Simulation summary

When monoclinic scandium niobate in P2_1/c, monoclinic is calculated with PET-OMat-S (machine-learned potential), the volume is 11.3 Å³/atom.

We ran DFT (r2SCAN) on ScAuGe in P63mc (+3% biaxial strain in the (11-20) plane) (remark: doubtful: the average over energy may be far from the value at the Fermi level itself, and can even change the other way) and found that its electronic DOS in a window of about ±0.2 eV centered on the Fermi energy is 0.371 states/eV per atom.